Calculated properties

formula	symmetry	case	method	electron band mass [m_e]
Y₃AlO₆	Cm, No. 8	-	DFT-LDA	0.47
Sc2Ge2Te5	P-3m1	+3% biaxial strain in the (0001) plane	DFT-LDA	0.70